HSE06 run on SrLuCuSe3 (Cmcm), Zr-on-Lu substitution, 1 out of 6 finished: theoretical largest Eg near the Fermi energy = 0.796 eV, theoretical HOMO-LUMO gap = 0.775 eV, total spin magnetic moment of the cell = 1 μ_B, largest on-site spin moment = 0.599 μ_B
HISS+SOC run on MgPb2I6 (C2/m) finished: theoretical band gap Eg = 2.57 eV
HSE06 run on ordered Ga0.75Al0.25P0.5Sb0.125As0.375 (Cm) finished: cell volume per atom = 22.3 Å³/atom
HSE06 run on SnGe5 (Cm), As-on-Sn substitution, 1 out of 6 (remark: doubtful: it includes the strain energy of another functional's geometry) finished: substitution energy E_sub = 0.64 eV
PBEsol run on Ca2PtPdSn4 (Amm2), neutral Pd monovacancy, periodic cell with 32 atoms finished: near-Fermi-level density of states (DOS, window half-width ≈ 0.4 eV) = 0.372 states/eV per atom
HSE06 run on Nb4Cr4CN3 (Amm2), S-on-N substitution (site 2 of 2), 1 out of 6 finished: near-Fermi-level density of states (DOS, window half-width ≈ 0.4 eV) = 0.261 states/eV per atom
optB88-vdW run on MgZnAl (P31m) finished: near-Fermi-level density of states (DOS, window half-width ≈ 0.4 eV) = 0.329 states/eV per atom
TPSS run on Ru2IrCuAl2 (P4/mmm) finished: near-Fermi-level density of states (DOS, window half-width ≈ 0.4 eV) = 0.902 states/eV per atom
PBEsol run on Ti3MoSi4 (Cmc21), (110) surface, 11.7 Å film finished: E_vac − EF = 4.60 eV
LDA run on ordered CdS0.75Se0.25(010) slab (C2/m), 9.6 Å thin film finished: near-Fermi-level density of states (DOS, window half-width ≈ 0.2 eV) = 0.252 states/eV per atom
PBEsol run on MnFe2 (Fmmm) finished: near-Fermi-level density of states (DOS, window half-width ≈ 0.2 eV) = 1.166 states/eV per atom, average electron speed at the Fermi level = 3.106 10⁵ m/s, spin polarisation of the electronic states near the Fermi level = 44.08 %, largest on-site spin moment = 2.056 μ_B
PBEsol run on Fe2Ni5(11-20) slab (R-3m), 3.7 Å thin film finished: near-Fermi-level density of states (DOS, window half-width ≈ 0.2 eV) = 1.355 states/eV per atom, spin polarisation of the electronic states near the Fermi level = -76.26 %, largest on-site spin moment = 2.912 μ_B